According to r2SCAN, a Ga atom (bonded to 4 O; 3.74 Å from the defect) at an O vacancy (charge 0; the missing O was bonded to 1 Ga and 3 Zn; nearest metals Ga at 1.5 Å, Zn at 1.5 Å, Zn at 2.6 Å, Zn at 2.7 Å and Ga at 3.6 Å) in amorphous InGaZnO4 (remark: not checked against measurements; a learned potential made the glass; with the core hole its sign may differ) has an initial-state ΔBE(Ga 1s) vs. the Ga mean in the defect-free film of -0.15 eV and an initial-state Ga 1s core-level shift (CLS) from the same atom's binding energy in the pristine structure of -0.11 eV.